Within Boltzmann equation in r²SCAN+rVV10, with Hg's mass set to 112.4, barium magnesium mercury antimonide (BaMgHgSb2) (Pnma) (temperature: 300, mass of: Hg, mass: 112.4) is found to have a Tr(κph)/3 at room temperature from the phonon Boltzmann equation at the r2SCAN level, with one atomic species assigned a different mass of 0.52 W/m-K, a lattice thermal conductivity along the most conductive direction at room temperature (BTE, r2SCAN, atomic mass of one element changed) of 0.73 W/m-K, a lowest directional κL at room temperature (r2SCAN, phonon BTE, mass of one element altered) of 0.34 W/m-K, a lattice thermal conductivity anisotropy κ_max/κ_min at room temperature with one element's mass changed (BTE, r2SCAN) of 2.14, an orientationally averaged lattice thermal conductivity κl at room temperature with monoisotopic elements and mass substitution on one species (Peierls–Boltzmann equation, r2SCAN) of 0.52 W/m-K and a mean fractional linewidth ⟨Γ/ω⟩ at room temperature from the phonon BTE (r2SCAN, one element assigned a different mass) of 5.44 %. Within a photodiode's simulation (drift-diffusion, with HSE06's gap and AMSET on r²SCAN's bands), Ga6GeAs4TeSe4 (P1) (wavelength: 580, thickness: 500, diameter: 5, bias: 0, gap: HSE06, bands: semilocal) is found to have a photodiode 3 dB bandwidth of 42.22 GHz, a quantum efficiency η at λ = 580 nm of 99 %, a product of 3 dB bandwidth and QE of 41.59 GHz and a saturation current density J_sat of 6880.9 A/cm². thallium copper fluoride (TlCuF6) (R-3) was studied in r²SCAN+U, where its bulk modulus equals 39 GPa. The (10-12) face of HfRhBi intermetallic (P6_3mc) was studied in r²SCAN+rVV10, where its surface formation energy equals 1.02 J/m2. Within r²SCAN+rVV10, the (0001) face of zinc palladium oxide (ZnPdO3) (R3c) (remark: may be polar) is found to have a surface formation energy of 1.76 J/m2. Within a learned potential, harmonic, on a structure that the potential relaxed and DFT didn't, Sc2MgTiB4N2 (R-3m) is found to have a frequency of the softest zone-centre optic mode with a machine-learning interatomic potential (negative when imaginary) of 147 1/cm, a MLIP highest zone-center phonon frequency without the non-analytical correction of 821 1/cm, a lowest cell-doubling zone-boundary phonon frequency (MLIP, imaginary modes shown as negative) of 75 1/cm, a most negative phonon frequency (MLIP, 0 if no imaginary modes) of 0 1/cm, an upper limit of the phonon spectrum predicted by an ML potential of 832 1/cm and an average vibrational frequency calculated with a machine-learned force field of 471 1/cm. Within r2SCAN, the (110) surface of LiCd3 (Pm-3m) is found to have a vacuum work function of 3.99 eV. BaCaSn2Te2O12 (P312) was studied in r2SCAN, where its net spin moment equals 0.00 μB/atom. Within r2SCAN, the (10-1) face of Sc4TiTaMo4C10 (P2/m) (remark: perhaps lowered by a distortion) is found to have a surface formation energy of 2.28 J/m2. protactinium nickel boride (Pa2NiB10) (Pbam) was studied in r2SCAN, where its highest Γ-point phonon frequency without LO–TO splitting equals 1269 1/cm, its lowest optical phonon frequency equals 84 1/cm and its root-mean-square vibrational frequency equals 624 1/cm. Sr4Ge3O10 (I4/mmm) was studied in a fit to the RPA's screening (on r²SCAN's bands), where its inverse range of the dielectric screening equals 1.46 Å⁻¹. Ca2BN2Cl (R-3m) (temperature: 300) was studied in Boltzmann equation in PET-MAD, on a structure that the potential relaxed and DFT didn't, where its average κL at room temperature (MLIP, BTE) equals 7.22 W/m-K, its κL along the highest-κL direction (BTE, MLIP, 300 K) equals 8.28 W/m-K, its κL along the lowest-κ direction at room temperature (MLIP, BTE) equals 5.10 W/m-K, its κL anisotropy (max/min) at room temperature from the phonon BTE with an ML potential equals 1.62, its isotropic average of κl at room temperature in the absence of isotopic disorder (MLFF-based Boltzmann transport calculation) equals 7.42 W/m-K and its avg. phonon linewidth/frequency (300 K, BTE, ML potential) equals 1.46 %. Within r2SCAN, sodium calcium lanthanum telluride (Na6CaLaTe2) (P4/nmm) is found to have a net spin moment of 0.00 μB/atom. Within r2SCAN, HfTi4Ta4W intermetallic (P4/m) is found to have a net spin moment of 0.00 μB/atom. cubic pyrochlore Cd2Nb2O7 was studied in r²SCANh, where its calculated band gap equals 3.41 eV. Sr2LaO3 (Immm) was studied in r²SCAN+rVV10, for the best-conducting or the mean polarisation, where its lowest plasmon energy for the electric field along the most conductive direction or averaged over directions equals 2.06 eV.